Within HSE06, HfSnO4 (Cmmm) (at 5 gigapascals) is found to have a computed VBM–CBM gap of 4.35 eV.